First-principles data

Ba2MgSi2O7 (P-421m), (101) surface by r2SCAN meta-GGA → surface energy 0.94 J/m2
K₃Mn₂O₈ (potassium manganese oxide) (R3̄m, rhombohedral), (011̄8) face by r2SCAN meta-GGA → surface energy 0.26 J/m2
TiV3C (Pnma), (102) surface by r2SCAN meta-GGA → surface energy 2.59 J/m2
TbBiO2Cl2 (P4mm), (103) surface by r2SCAN+rVV10 → surface energy 0.82 J/m2
(111)-oriented Cs₁₆IF₁₅ surface (Fm3̄m, cubic) by r2SCAN meta-GGA → surface energy 0.06 J/m2
(112̄4)-oriented intermetallic YZnAl surface (P6₃/mmc, hexagonal) by r2SCAN meta-GGA → surface energy 1.32 J/m2
(001)-oriented alpha-ZnP₂ surface by r2SCAN meta-GGA → surface energy 0.62 J/m2
(010)-oriented chalcostibite CuSbS₂ surface by r2SCAN+rVV10 → surface energy 0.44 J/m2
(101)-oriented FeGeSi₃₀ surface (P1, triclinic), ISPIN = 1 by r2SCAN meta-GGA (remark: may be polar) → surface energy 1.49 J/m2
(101̄)-oriented Ag₄BiIn₃(SeO₄)₈ surface (C2/m, monoclinic) by r2SCAN meta-GGA → surface energy 0.35 J/m2
GdNi3 (R-3m), (01-15) surface by r2SCAN meta-GGA (remark: perhaps lowered by a distortion) → surface energy 1.67 J/m2
(201)-oriented intermetallic NiOs surface (P4/mmm, tetragonal), ISPIN = 1 by r2SCAN meta-GGA → surface energy 2.67 J/m2
(0001)-oriented CuFe₈Ga₇Te₈O₄₈ surface (P312, trigonal) by r2SCAN meta-GGA → surface energy 0.96 J/m2
(100)-oriented monoclinic Rb₂MoO₄ surface by r2SCAN meta-GGA → surface energy 0.22 J/m2
(110)-oriented intermetallic SmCu₆In₆ surface (Immm, orthorhombic) by r2SCAN meta-GGA → surface energy 1.02 J/m2
(221)-oriented intermetallic Cu₅Al₃ surface (Cmmm, orthorhombic) by r2SCAN meta-GGA → surface energy 1.36 J/m2